## Mg2AsCl in R3m, rhombohedral, +3% biaxial strain in the (0001) plane, other dimensions held
PBE+D3 results
energy difference ΔE with respect to the unstrained lattice: 16.37 meV/atom
average in-plane stress (tensile positive): 2.998 GPa